DFT results

At the DFT-LDA level, SnGeTe2 (Cm) (-1.5% biaxial strain in the (100) plane, other dimensions held) shows a mean distance to the nearest neighbour of 2.894 Å and a longest distance from Te to its first shell of neighbours of 3.171 Å.
According to HSE06 hybrid DFT, CuAu-ordered GaAs0.5Sb0.5 (P-4m2, #115) has a calculated band gap of 0.66 eV. Measurements on GaAs0.5Sb0.5 (alloy, F-43m) find a band gap of 0.81 eV.
At the MACE-MPA-0 (machine-learned potential) level, Sr6SiGeO2 (Imm2) shows a formation energy of -1.43 eV/atom.
According to DFT (PBEsol), Ba3Ti2SnO9 (Cmmm) (+1.5% biaxial strain in the (010) plane, other dimensions held) has a mean distance to the nearest neighbour of 2.166 Å, a shortest distance from Ba to its first shell of neighbours of 2.762 Å and a longest distance from Ba to its first shell of neighbours of 2.907 Å.
At the SevenNet-0 (machine-learned potential) level, antifluorite Rb2Te (Fm-3m) shows a volume of 53.3 Å³/atom.
According to PET-OMAD-S (machine-learned potential), ordered Hf0.5Ti0.5Si (Pmn21, #31) (-0.75% biaxial strain in the (001) plane) has an energy relative to the unstrained cell of 1.705 meV/atom and a mean in-plane stress, positive in tension of -2.377 GPa.
According to DFT (PBE), GeSnO4 (Cmmm) has a hole mass (harmonic mean over directions) of 1.506 m_e.
At the DFT-LDA level, In2Al3P4As (R3m, #160) shows an electron effective mass of 0.34 m_e.